DFT results

B- and P-doped silica glass with B:P:Si = 3:2:14 (simulated as Si28B6P4O75), reaction Si-O + H2O → Si-OH + H-O of one molecule with one Si-O bond, 3-bond average, typical sites by rev-vdW-DF2 on r2SCAN+rVV10 geometries (remark: barely checked against measurements; the glass is a bond-switching model; probably about 0.2 eV too low, to judge by coupled cluster on molecules; at some sites a higher saddle may lie on the way) -> transition-state energy relative to the gas-phase molecule and pristine glass 1.26 eV
amorphous HfO2 surface with an OH density of 6.7 nm⁻², reaction Hf(MeCp)2Me2 → Hf(MeCp)2Me* + Me* (Hf(MeCp)2Me2 = dimethylbis(methylcyclopentadienyl)hafnium), lateral cell area: 1.19 nm² by rev-vdW-DF2//r2SCAN+rVV10 (remark: r2SCAN+rVV10 missed its lab check on barriers; a lower path may exist; one patch of a glass that a learned potential made; other bonds change too) -> transition-state level, with the zero of energy at the separated reactants 0.36 eV
amorphous SiO2 with a methylated surface, used as a model of SiOCH, having 2.8 Si-CH3 and 1.4 OH per square nanometer, reaction [C2H3O2]* + RuCpEt(CO)2 → [C2H3O2]Ru(C5H5)Et(CO)* + CO (RuCpEt(CO)2 = dicarbonyl(cyclopentadienyl)(ethyl)ruthenium) at a full inhibitor layer of acetic acid (bound by AcOH + OH* → C2H3O2* + H2O; 0.7 per nm²), lateral cell area: 1.45 nm² by HSE06-D3(BJ)//r2SCAN+rVV10 (remark: not checked against measurements; an unconfirmed saddle; one patch of a glass that a learned potential made; the slab may have a lower form) -> transition-state level, with the zero of energy at the separated reactants 1.90 eV, energy barrier with respect to the adsorbed state 2.57 eV
bare Cu(111) surface, reaction Hf(NEtMe)4 → C12H31HfN4* + H* (by C-H scission; Hf(NEtMe)4 = tetrakis(ethylmethylamido)hafnium) at a full inhibitor layer of pyridine (bound by pyridine → C5H4N* + ½ H2; 4.7 per nm²), less one molecule per cell,, lateral cell area: 1.48 nm² by optB88-vdW//r2SCAN+rVV10 (remark: not checked against measurements) -> transition-state level, with the zero of energy at the separated reactants 0.70 eV, energy barrier with respect to the adsorbed state 2.01 eV, shift of the transition-state energy by the inhibitor, inhibited less uninhibited surface, each at its best site 1.63 eV, energy change of reaction from isolated reactants to adsorbed products 0.20 eV
amorphous Al2O3 surface with an OH density of 7.2 nm⁻², reaction [C4H10N]* + MoO2Cl2 → Cl* + [C4H10N]MoO2Cl* at a full inhibitor layer of butylamine (bound by BuNH2 + OH* → C4H10N* + H2O; 3.6 per nm²), less one molecule per cell,, lateral cell area: 1.11 nm² by HSE06-D3(BJ)//r2SCAN+rVV10 (remark: not checked against measurements; an unconfirmed saddle; one patch of a glass that a learned potential made; other bonds change too; the slab has a lower form) -> transition-state level, with the zero of energy at the separated reactants -0.13 eV, energy barrier with respect to the adsorbed state 1.20 eV
bare W(110), reaction Hf(NMe2)4 → Hf(NMe2)3* + NMe2* (Hf(NMe2)4 = tetrakis(dimethylamido)hafnium) at a full inhibitor layer of acetic acid (bound by AcOH → C2H3O2* + ½ H2; 7.4 per nm²), less one molecule per cell,, 1.48 nm² cell by r2SCAN+rVV10 (remark: not checked against measurements; from a constrained structure, not a true saddle; the inhibitors move aside, over an unknown barrier) -> transition-state level, with the zero of energy at the separated reactants 3.14 eV, energy barrier with respect to the adsorbed state 3.67 eV, shift of the transition-state energy by the inhibitor, inhibited less uninhibited surface, each at its best site 6.72 eV
clean TiN(100) surface, reaction RuCp2 → C10H9Ru* + H* (by C-H scission, with the H going to the surface's N; RuCp2 = bis(cyclopentadienyl)ruthenium) at a full inhibitor layer of acetylacetone (enol) (bound by Hacac → C5H7O2* + ½ H2; 3.4 per nm²), lateral cell area: 1.78 nm² by rev-vdW-DF2//r2SCAN+rVV10 (remark: not checked against measurements; from a constrained structure, not a true saddle) -> transition-state level, with the zero of energy at the separated reactants 5.21 eV, energy barrier with respect to the adsorbed state 5.72 eV, shift of the transition-state energy by the inhibitor, inhibited less uninhibited surface, each at its best site 4.79 eV
amorphous MoO3 with 4.1 OH per nm² (a model of molybdenum's native oxide), reaction [C6H6N]* + MoO2Cl2 → Cl* + [C6H6N]MoO2Cl at a full inhibitor layer of aniline (bound by aniline + OH* → C6H6N* + H2O; 2.7 per nm²), 1.46 nm² cell by r2SCAN+rVV10 (remark: not checked against measurements; an unconfirmed saddle; one patch of a glass that a learned potential made) -> transition-state level, with the zero of energy at the separated reactants 0.30 eV, energy barrier with respect to the adsorbed state 1.20 eV
bare Mo(110) surface, reaction [C2H5O]* + Mo(cht)(CO)3 → [C2H5O]Mo(cht)(CO)2* + CO (Mo(cht)(CO)3 = tricarbonyl(cycloheptatriene)molybdenum) at a full inhibitor layer of ethanol (bound by EtOH → C2H5O* + ½ H2; 5.9 per nm²), lateral cell area: 1.54 nm² by rev-vdW-DF2//r2SCAN+rVV10 (remark: not checked against measurements; from a constrained structure, not a true saddle; the constraint may raise the top) -> transition-state level, with the zero of energy at the separated reactants 2.08 eV, energy barrier with respect to the adsorbed state 2.60 eV
bare Ru(0001) surface, reaction Ru(tmm)(CO)3 → Ru(tmm)(CO)2* + CO* (Ru(tmm)(CO)3 = tricarbonyl(trimethylenemethane)ruthenium) at a full inhibitor layer of pivalic acid (bound by tBuCOOH → C5H9O2* + ½ H2; 3.8 per nm²), less one molecule per cell,, lateral cell area: 1.57 nm² by r2SCAN+rVV10 (remark: not checked against measurements; the inhibitors move aside, over an unknown barrier; the top may be a constrained point on the way into the layer) -> transition-state level, with the zero of energy at the separated reactants 0.00 eV, shift of the transition-state energy by the inhibitor, inhibited less uninhibited surface, each at its best site 3.93 eV
Cu2O(100) with bridging OH at an areal density of 5.6/nm², standing in for copper's native oxide, reaction Hf(NMe2)4 → Hf(NMe2)3* + NMe2* (Hf(NMe2)4 = tetrakis(dimethylamido)hafnium) at a full inhibitor layer of ethanol (bound by EtOH + OH* → C2H5O* + H2O; 5.6 per nm²), lateral cell area: 1.43 nm² by rev-vdW-DF2//r2SCAN+rVV10 (remark: not checked against measurements; a surface atom is drawn up, over an unknown barrier; from a constrained structure, not a true saddle) -> transition-state level, with the zero of energy at the separated reactants 3.83 eV, energy barrier with respect to the adsorbed state 4.35 eV
amorphous Si3N4, surface groups: 4.3 NH2/nm² + 4.3 NH/nm², reaction N-H* + Hf(NMe2)4 → N-Hf(NMe2)3* + HNMe2 (Hf(NMe2)4 = tetrakis(dimethylamido)hafnium) at a full inhibitor layer of acetic acid (bound by AcOH + NH2* → C2H3O2* + NH3; 4.3 per nm²), less one molecule per cell,, lateral cell area: 1.16 nm² by r2SCAN+rVV10 (remark: not checked against measurements; its edge-sharing tetrahedra may be unusually reactive; one patch of a glass that a learned potential made; the slab has a lower form) -> transition-state level, with the zero of energy at the separated reactants 0.06 eV, energy barrier with respect to the adsorbed state 1.21 eV, shift of the transition-state energy by the inhibitor, inhibited less uninhibited surface, each at its best site 0.97 eV, energy change of reaction from isolated reactants to adsorbed products -1.08 eV, reaction energy from the separated reactants to the separated products -0.85 eV
amorphous InGaZnO4 with 6.9 OH per nm², reaction O-H* + Hf(NMe2)4 → O-Hf(NMe2)3* + HNMe2 (Hf(NMe2)4 = tetrakis(dimethylamido)hafnium) at a full inhibitor layer of butanethiol (bound by BuSH + OH* → C4H9S* + H2O; 5.2 per nm²), 1.16 nm² cell by rev-vdW-DF2//r2SCAN+rVV10 (remark: not checked against measurements; from a constrained structure, not a true saddle; one patch of a glass that a learned potential made; the slab has a lower form) -> transition-state level, with the zero of energy at the separated reactants 4.81 eV, energy barrier with respect to the adsorbed state 5.48 eV, shift of the transition-state energy by the inhibitor, inhibited less uninhibited surface, each at its best site 6.44 eV
hydroxylated monoclinic ZrO2(-111), with 4.5 bridging OH per nm², reaction O-H* + Hf(NMe2)4 → O-Hf(NMe2)3* + HNMe2 (Hf(NMe2)4 = tetrakis(dimethylamido)hafnium) at a full inhibitor layer of butanal (bound by butanal + H* → C4H9O*; 3.0 per nm²), less one molecule per cell,, 1.33 nm² cell by optB88-vdW//r2SCAN+rVV10 (remark: not checked against measurements; an unconfirmed saddle) -> transition-state level, with the zero of energy at the separated reactants -1.49 eV, energy barrier with respect to the adsorbed state 0.51 eV, shift of the transition-state energy by the inhibitor, inhibited less uninhibited surface, each at its best site 0.73 eV
native oxide of Co metal (wurtzite CoO(0001) model, 5.7 bridging OH groups per nm²), reaction O-H* + Mo(NMe2)4 → O-Mo(NMe2)3* + HNMe2 (Mo(NMe2)4 = tetrakis(dimethylamido)molybdenum), lateral cell area: 1.40 nm² by HSE06-D3(BJ)//r2SCAN+rVV10 (remark: r2SCAN+rVV10 missed its lab check on barriers; a spin crossing wasn't calculated) -> transition-state level, with the zero of energy at the separated reactants -1.31 eV
vitreous Hf2Si2O5N2, reaction Hf-N + H2O → Hf-OH + H-N of one molecule with one Hf-N bond, one representative reaction site, 2.08 Å bond, target Hf linked to 5 O and 2 N, leaving-group N linked to 1 Si and 2 Hf at 106° and 122° to that bond by PBE0-D3(BJ) on r2SCAN+rVV10 geometries (remark: barely checked against measurements; a learned potential made the glass; other bonds change too; probably about 0.2 eV too low, to judge by coupled cluster on molecules; the search is unsure in glasses with a metal; the attacked bond doesn't fully break) -> transition-state energy relative to the gas-phase molecule and pristine glass 0.90 eV
amorphous hydrogenated silicon nitride (SiN:H) with 20 atomic percent hydrogen (simulation cell Si44N62H26), reaction Si-N + NH3 → Si-NH2 + H-N of one molecule with one Si-N bond, attack at the Si of one SiN4 unit, 1.71 Å bond taken as typical, leaving N shared by 3 Si at 111° and 131° to this bond by rev-vdW-DF2 on r2SCAN+rVV10 geometries (remark: barely checked against measurements; the glass is a bond-switching model; probably about 0.2 eV too low, to judge by coupled cluster on molecules; the attacked bond doesn't fully break) -> transition-state energy relative to the gas-phase molecule and pristine glass 3.23 eV, barrier to reaction from the molecule's energetically most favourable state beside the bond 2.14 eV
amorphous hydrogenated silicon carbide (a-SiC:H) containing 42 at.% hydrogen (Si40C44H60 model), reaction Si-C + H2O → Si-OH + H-C of one molecule with one Si-C bond, 3-bond average, typical sites by rev-vdW-DF2 on r2SCAN+rVV10 geometries (remark: barely checked against measurements; the glass is a bond-switching model; probably about 0.2 eV too low, to judge by coupled cluster on molecules) -> transition-state energy relative to the gas-phase molecule and pristine glass 2.53 eV, barrier to reaction from the molecule's energetically most favourable state beside the bond 2.76 eV
vitreous CaMgSi2O6, reaction Mg-O + H2O → Mg-OH + H-O of one molecule with one Mg-O bond, at one 2.02 Å bond picked for a low transition state and for a low product, with the attacked Mg bonded to 5 O, and the leaving O to 1 Si, 1 Mg and 1 Ca at angles of 88° and 118° to the bond by r2SCAN on r2SCAN+rVV10 geometries (remark: barely checked against measurements; a learned potential made the glass; other bonds change too; probably about 0.2 eV too low, to judge by coupled cluster on molecules; the search is unsure in glasses with a metal; the attacked bond doesn't fully break; includes a lasting rearrangement of the glass) -> transition-state energy relative to the gas-phase molecule and pristine glass -0.71 eV
amorphous Ta2O5 surface with an OH density of 4.7 nm⁻², reaction [C2H5O]* + Ru(EtCp)2 → EtCp* + [C2H5O]Ru(EtCp) (Ru(EtCp)2 = bis(ethylcyclopentadienyl)ruthenium) at a full inhibitor layer of ethanol (bound by EtOH + OH* → C2H5O* + H2O; 4.7 per nm²), lateral cell area: 1.27 nm² by ωB97M-V//r2SCAN+rVV10 (remark: not checked against measurements; from a constrained structure, not a true saddle; one patch of a glass that a learned potential made; the products lie above the transition state; the slab has a lower form) -> transition-state level, with the zero of energy at the separated reactants 1.99 eV